We ran rev-vdW-DF2 on an isolated Ni atom on 2×1-reconstructed Si(100) with each dimer atom capped by one H (with any surface reaction taken into account) (remark: the same calculation in r2SCAN+rVV10 missed its lab check; an atom lies within the surface; it reacts with the surface, and a lower structure may well be missing; the program warned about an electronic state) and found that its binding energy relative to the free atom (positive = bound) is 4.23 eV.

We ran DFT-PBEsol on an isolated Ir adatom on single-layer MoS$_{2}$ (without surface reaction) (remark: the same calculation in r2SCAN+rVV10 missed its lab check) and found that its binding energy relative to the free atom (positive = bound) is 4.08 eV.

We ran RPBE on one Rh adatom on F/TiN(111) (θ_F = 1 ML, F on the sites of the next N layer) (with any surface reaction taken into account) (remark: the same calculation in r2SCAN+rVV10 missed its lab check; it reacts with the surface, and a lower structure may well be missing; an idealized termination) and found that its binding energy relative to the free atom (positive = bound) is 1.59 eV.